DFT results

## Cu3P2S8 (P-3m1)
r2SCAN+rVV10 results
average vibrational frequency of the copper atoms: 131 cm⁻¹
average vibrational frequency of the phosphorus atoms: 392 cm⁻¹
average vibrational frequency of the sulfur atoms: 245 cm⁻¹

## orthorhombic Dy3ReO7 (C222_1)
DFT (r2SCAN) results
average vibrational frequency of the dysprosium atoms: 138 cm⁻¹
average vibrational frequency of the rhenium atoms: 190 cm⁻¹
average vibrational frequency of the oxygen atoms: 430 cm⁻¹

## Ti4GaC3 (P63/mmc)
DFT (r2SCAN) results
average vibrational frequency of the titanium atoms: 301 cm⁻¹
average vibrational frequency of the gallium atoms: 130 cm⁻¹
average vibrational frequency of the carbon atoms: 599 cm⁻¹

## monoclinic Sn2O(C4O4)·H2O (C2/m)
r2SCAN+rVV10 results
average vibrational frequency of the tin atoms: 117 cm⁻¹
average vibrational frequency of the hydrogen atoms: 1651 cm⁻¹
average vibrational frequency of the carbon atoms: 909 cm⁻¹
average vibrational frequency of the oxygen atoms: 439 cm⁻¹

## FeTa3S6 (P6322)
DFT (r2SCAN) results
average vibrational frequency of the iron atoms: 154 cm⁻¹
average vibrational frequency of the tantalum atoms: 147 cm⁻¹
average vibrational frequency of the sulfur atoms: 311 cm⁻¹

## orthorhombic Nb2Pd3Se8 (Pbam)
DFT (r2SCAN) results
average vibrational frequency of the palladium atoms: 157 cm⁻¹
average vibrational frequency of the niobium atoms: 201 cm⁻¹
average vibrational frequency of the selenium atoms: 165 cm⁻¹

## Mg3BeAl8O16 (P63mc)
DFT (r2SCAN) results
average vibrational frequency of the magnesium atoms: 366 cm⁻¹
average vibrational frequency of the beryllium atoms: 686 cm⁻¹
average vibrational frequency of the aluminum atoms: 439 cm⁻¹
average vibrational frequency of the oxygen atoms: 526 cm⁻¹

## SrTiTeO6 (P312)
DFT (r2SCAN) results
average vibrational frequency of the strontium atoms: 124 cm⁻¹
average vibrational frequency of the titanium atoms: 314 cm⁻¹
average vibrational frequency of the tellurium atoms: 248 cm⁻¹
average vibrational frequency of the oxygen atoms: 456 cm⁻¹

## tetragonal K2PdCl4 (potassium palladium(II) chloride) (P4/mmm)
r2SCAN+rVV10 results
average vibrational frequency of the potassium atoms: 114 cm⁻¹
average vibrational frequency of the palladium atoms: 151 cm⁻¹
average vibrational frequency of the chlorine atoms: 174 cm⁻¹

## tetragonal ZnSnAs2 (zinc tin diarsenide) (P-4m2)
r2SCAN+rVV10 results
phonon band centre: 159 cm⁻¹
Debye temp. (from avg. phonon frequency): 305 K
max. phononic bandgap width: 0 cm⁻¹
zero-point vibrational energy: 29.5 meV per atom
constant-volume specific heat capacity at 298 K: 0.282 J/g·K
expt.: ZnSnAs2 (chalcopyrite, I-42d): Debye temperature 271 K

## monoclinic Na3YBr6 (sodium yttrium bromide) (P2_1/c)
r2SCAN+rVV10 results
average vibrational frequency of the sodium atoms: 128 cm⁻¹
average vibrational frequency of the yttrium atoms: 150 cm⁻¹
average vibrational frequency of the bromine atoms: 92 cm⁻¹

## cubic Cs3BiO3 (P2_13)
r2SCAN+rVV10 results
average vibrational frequency of the cesium atoms: 69 cm⁻¹
average vibrational frequency of the bismuth atoms: 105 cm⁻¹
average vibrational frequency of the oxygen atoms: 307 cm⁻¹

## triclinic MnPF (P-1)
DFT (r2SCAN) results
average vibrational frequency of the manganese atoms: 176 cm⁻¹
average vibrational frequency of the phosphorus atoms: 262 cm⁻¹
average vibrational frequency of the fluorine atoms: 254 cm⁻¹

## monoclinic CsY(SeO3)Cl2 (P2_1/c)
r2SCAN+rVV10 results
average vibrational frequency of the cesium atoms: 54 cm⁻¹
average vibrational frequency of the yttrium atoms: 181 cm⁻¹
average vibrational frequency of the selenium atoms: 256 cm⁻¹
average vibrational frequency of the chlorine atoms: 136 cm⁻¹
average vibrational frequency of the oxygen atoms: 431 cm⁻¹

## B2 VFe
DFT (r2SCAN) results
average vibrational frequency of the vanadium atoms: 229 cm⁻¹
average vibrational frequency of the iron atoms: 187 cm⁻¹

## tetragonal LiNdTiO4 (P4/nmm)
DFT (r2SCAN) results
average vibrational frequency of the lithium atoms: 386 cm⁻¹
average vibrational frequency of the neodymium atoms: 141 cm⁻¹
average vibrational frequency of the titanium atoms: 354 cm⁻¹
average vibrational frequency of the oxygen atoms: 412 cm⁻¹

## Y(ClO4)3 (P63/m)
DFT (r2SCAN) results
average vibrational frequency of the yttrium atoms: 157 cm⁻¹
average vibrational frequency of the chlorine atoms: 671 cm⁻¹
average vibrational frequency of the oxygen atoms: 498 cm⁻¹

## InGeWO6 (P42nm)
r2SCAN+U results
average vibrational frequency of the indium atoms: 185 cm⁻¹
average vibrational frequency of the germanium atoms: 266 cm⁻¹
average vibrational frequency of the tungsten atoms: 189 cm⁻¹
average vibrational frequency of the oxygen atoms: 481 cm⁻¹

## C14 TiMn2
DFT (r2SCAN) results
average vibrational frequency of the titanium atoms: 209 cm⁻¹
average vibrational frequency of the manganese atoms: 213 cm⁻¹

## tetragonal BaLa2MnSe5 (I4/mcm)
r2SCAN+rVV10 results
average vibrational frequency of the barium atoms: 66 cm⁻¹
average vibrational frequency of the lanthanum atoms: 103 cm⁻¹
average vibrational frequency of the manganese atoms: 184 cm⁻¹
average vibrational frequency of the selenium atoms: 124 cm⁻¹

## monoclinic CsNbO3 (caesium niobate) (P2_1/c)
DFT (r2SCAN) results
average vibrational frequency of the cesium atoms: 63 cm⁻¹
average vibrational frequency of the niobium atoms: 251 cm⁻¹
average vibrational frequency of the oxygen atoms: 415 cm⁻¹

## cubic In7GaP8 (F-43m)
r2SCAN+rVV10 results
average vibrational frequency of the indium atoms: 123 cm⁻¹
average vibrational frequency of the gallium atoms: 162 cm⁻¹
average vibrational frequency of the phosphorus atoms: 296 cm⁻¹

## orthorhombic VNiSi (Pnma)
DFT (r2SCAN) results
average vibrational frequency of the vanadium atoms: 225 cm⁻¹
average vibrational frequency of the nickel atoms: 227 cm⁻¹
average vibrational frequency of the silicon atoms: 363 cm⁻¹

## orthorhombic Sm2TiO5
DFT (r2SCAN) results
average vibrational frequency of the samarium atoms: 140 cm⁻¹
average vibrational frequency of the titanium atoms: 362 cm⁻¹
average vibrational frequency of the oxygen atoms: 419 cm⁻¹

## rhombohedral RbCrSe2 (R3m)
DFT (r2SCAN) results
average vibrational frequency of the rubidium atoms: 84 cm⁻¹
average vibrational frequency of the chromium atoms: 210 cm⁻¹
average vibrational frequency of the selenium atoms: 143 cm⁻¹

## orthorhombic BaFe3(PO4)3 (Imma)
r2SCAN+U results
average vibrational frequency of the barium atoms: 103 cm⁻¹
average vibrational frequency of the iron atoms: 215 cm⁻¹
average vibrational frequency of the phosphorus atoms: 636 cm⁻¹
average vibrational frequency of the oxygen atoms: 505 cm⁻¹

## Rb2LiNiCl6 (P-3m1)
r2SCAN+U+rVV10 results
average vibrational frequency of the rubidium atoms: 65 cm⁻¹
average vibrational frequency of the lithium atoms: 272 cm⁻¹
average vibrational frequency of the nickel atoms: 202 cm⁻¹
average vibrational frequency of the chlorine atoms: 147 cm⁻¹

## orthorhombic Y2HfO5 (Cmcm)
DFT (r2SCAN) results
average vibrational frequency of the yttrium atoms: 207 cm⁻¹
average vibrational frequency of the hafnium atoms: 161 cm⁻¹
average vibrational frequency of the oxygen atoms: 419 cm⁻¹

## monoclinic Ba2GeTe2S2 (P2_1/m)
r2SCAN+rVV10 results
average vibrational frequency of the barium atoms: 80 cm⁻¹
average vibrational frequency of the germanium atoms: 197 cm⁻¹
average vibrational frequency of the tellurium atoms: 84 cm⁻¹
average vibrational frequency of the sulfur atoms: 227 cm⁻¹

## BaGeSi3O9 (P-6c2)
DFT (r2SCAN) results
average vibrational frequency of the barium atoms: 88 cm⁻¹
average vibrational frequency of the germanium atoms: 291 cm⁻¹
average vibrational frequency of the silicon atoms: 599 cm⁻¹
average vibrational frequency of the oxygen atoms: 524 cm⁻¹

## monoclinic InAl2CrS6 (C2/c)
DFT (r2SCAN) results
average vibrational frequency of the indium atoms: 117 cm⁻¹
average vibrational frequency of the aluminum atoms: 327 cm⁻¹
average vibrational frequency of the chromium atoms: 221 cm⁻¹
average vibrational frequency of the sulfur atoms: 255 cm⁻¹

## monoclinic Sc2SnTe4 (C2/m)
r2SCAN+rVV10 results
phonon band centre: 115 cm⁻¹
Debye temp. (from avg. phonon frequency): 221 K
max. phononic bandgap width: 31 cm⁻¹
zero-point vibrational energy: 21.4 meV per atom
constant-volume specific heat capacity at 298 K: 0.235 J/g·K